Simulation summary

At the HISS level, monoclinic TiRhAu (space group C2/c) shows a computed VBM–CBM gap of 0.00 eV. At the LDA level, Nb2V2CN3 (space group Pm) shows a computed VBM–CBM gap of 0.00 eV. According to r²SCAN, monoclinic Sn2SiGe5 (space group Cm) ((001) in-plane biaxial strain of +3%, no out-of-plane cell relaxation) has a lowest Γ-point phonon frequency excluding acoustic modes (imaginary reported as negative) of 53.98 cm-1. According to PBEsol, tetragonal CsRbGeBr4 (space group I4mm) ((110) plane strained biaxially by -2%) (remark: without LO-TO splitting) has a maximum zone-center phonon frequency (no LO-TO splitting) of 138 cm-1. According to HSE06+BSE, monoclinic Sc2AlGaN4 (space group C2/m) ((001) plane strained biaxially by -1.2%) has a refractive index n at 589 nm with electron-hole interaction of 2.856. According to r²SCAN, monoclinic YScAl2N4 (space group C2/m) ((001) plane strained biaxially by +3%) has a lattice strain Δd/d0 of the (001) planes of -3.201 %. At the r²SCAN level, tetragonal RhSn2 (space group I4/mcm) ((110) plane strained biaxially by +1%) shows a lattice strain Δd/d0 of the (110) planes of -0.807 %. At the MS0 level, rhombohedral Sn8S3SeTe4 (space group R-3m) (remark: doubtful: it includes the strain energy of another functional's geometry) shows a formation enthalpy of -0.27 eV atom⁻¹. According to PBEsol, Zr2Al3 (space group P4/m) has an average DOS within approximately ±0.2 eV of the Fermi level of 0.517 states/eV per atom. According to HSE06, NaAg2PoF (space group P4/mmm) has an average DOS within approximately ±0.4 eV of the Fermi level of 0.054 states/eV per atom. At the MACE-MPA-0 (machine-learned potential) level, hexagonal TaPdSi (space group P-62m) (remark: without LO-TO splitting) shows a maximum zone-center phonon frequency (no LO-TO splitting) of 368 cm-1. At the WC level, rock-salt CsBr (space group Fm-3m) (remark: doubtful: it includes the strain energy of another functional's geometry) shows an energy relative to the CsCl-type phase of -5.35 meV/atom. According to AM05, trigonal ZrMo2AlN4 (space group P3m1) has an average DOS within approximately ±0.2 eV of the Fermi level of 0.441 states/eV per atom. At the LDA level, hexagonal MoTe2 (space group P-6m2) ((0001) in-plane biaxial strain of +3%, no out-of-plane cell relaxation) shows an energy relative to the unstrained structure of 20.92 meV/atom and a half-trace of the in-plane stress tensor (compression negative) of 4.037 GPa. According to MACE-MPA-0 (machine-learned potential), orthorhombic Zr3TiPb2O4 (space group Amm2) has a GH of 32.80 GPa, a Young's modulus (Voigt–Reuss–Hill average) of 88.07 GPa, a Γ-point frequency of the computational cell's topmost phonon branch of 497.3 cm-1, a mixing energy relative to Zr2PbO2 and Ti2PbO2 in the I4/mmm structure of 10.71 meV/atom, a Poisson's ratio (Hill) of 0.343 and an aggregate compressional wave velocity VP of 4.042 km/s. At the RPA@r2SCAN level, tetragonal Hf2MnRh (space group P4/mmm) shows a formation enthalpy of -0.60 eV atom⁻¹.